Simulation summary

Within r2SCAN+D4, monoclinic potassium tungstate (K₂WO₄) [C2/m] is found to have a calculated bandgap energy of 5.27 eV.
Within r2SCANh, tetragonal TlAgTe₂ [I4̄m2] is found to have a calculated bandgap energy of 0.00 eV. Experimentally, TlAgTe2 (phase not stated) has a band gap of 0.6 eV.
Rb3Ta2AsS11 [Cc] was studied in r2SCAN, corrected for spin-orbit coupling, where its calculated bandgap energy equals 2.14 eV. Experiment gives it an optical gap of 2.21 eV (powder, electronic absorption spectroscopy).
rock-salt europium selenide (at the r2SCAN+rVV10 geometry) was studied in PBEsol with Hubbard-I f levels (remark: probably, if the other bands' is wider than in PBEsol), where its calculated bandgap energy equals 1.60 eV. Measurements on it find an optical gap of 1.78 eV (298 K, optical absorption threshold).